Calculated properties

Crystal	Symmetry	Method	Result	expt.
Nd2Pt2O7	Fd-3m, no. 227	HSE06	density 9.39 g/cc; formation energy with respect to competing phases -86 meV/atom	-
CuAl2AsSe2	I-4m2, no. 119	r2SCAN	density 4.40 g/cc; formation energy with respect to competing phases 13 meV/atom; crystal binding energy relative to isolated atoms 3.87 eV atom⁻¹	-
La6TcCo	P-31m	r2SCAN+rVV10	density 6.62 g/cc; formation energy with respect to competing phases 33 meV/atom; crystal binding energy relative to isolated atoms 4.62 eV atom⁻¹; density of states at the Fermi level 0.88 per eV per atom	-
Nd2MnGa6	Fm-3m, no. 225	r2SCAN	density 7.23 g/cc; formation energy with respect to competing phases -11 meV/atom; density of states at the Fermi level 0.26 per eV per atom	-
HgTi(AsO4)2	C2/m, no. 12	r2SCAN	density 5.05 g/cc; formation energy with respect to competing phases 0 meV/atom; crystal binding energy relative to isolated atoms 4.49 eV atom⁻¹	-
barite-type potassium perchlorate	-	r2SCAN	density 2.57 g/cc; formation energy with respect to competing phases 48 meV/atom; crystal binding energy relative to isolated atoms 2.94 eV atom⁻¹	density = 2.5298 g/cm³ (orthorhombic, 298 K)
Sc2CoIn	P4/mmm	r2SCAN+rVV10	density 5.80 g/cc; formation energy with respect to competing phases -10 meV/atom; crystal binding energy relative to isolated atoms 4.49 eV atom⁻¹	-
Sc3Hf2N4	C2/m	r2SCAN	density 7.89 g/cc; formation energy with respect to competing phases 76 meV/atom; crystal binding energy relative to isolated atoms 6.75 eV atom⁻¹; density of states at the Fermi level 0.31 per eV per atom	-
ordered Hf0.5Zr0.5Mo2	F-43m, no. 216	r2SCAN	density 10.02 g/cc; formation energy with respect to competing phases 1 meV/atom; crystal binding energy relative to isolated atoms 5.91 eV atom⁻¹; density of states at the Fermi level 0.49 per eV per atom	-
Y2Zn2Te	P-6m2, no. 187	r2SCAN+rVV10	density 6.02 g/cc; formation energy with respect to competing phases 2 meV/atom; crystal binding energy relative to isolated atoms 3.82 eV atom⁻¹; density of states at the Fermi level 0.58 per eV per atom	-
CdGa4Sb4S	R3m	rev-vdW-DF2	density 5.26 g/cc; formation energy with respect to competing phases 8 meV/atom	-
alpha-Hg2MoO4	C2/c	r2SCAN+D4	density 8.23 g/cc; formation energy with respect to competing phases -23 meV/atom	-
HgInPSe	R3m, no. 160	r2SCAN+rVV10	density 6.54 g/cc; formation energy with respect to competing phases 29 meV/atom; crystal binding energy relative to isolated atoms 2.72 eV atom⁻¹	-
MgZn3S4	P-43m	r2SCAN+rVV10	density 3.60 g/cc; formation energy with respect to competing phases 26 meV/atom; crystal binding energy relative to isolated atoms 3.51 eV atom⁻¹	-
SbTe	P-3m1, no. 164	rev-vdW-DF2	density 6.38 g/cc; formation energy with respect to competing phases 1 meV/atom; density of states at the Fermi level 0.02 per eV per atom	-
Nb5Se2	I4/mmm	rev-vdW-DF2	density 7.87 g/cc; formation energy with respect to competing phases 16 meV/atom; density of states at the Fermi level 0.78 per eV per atom	-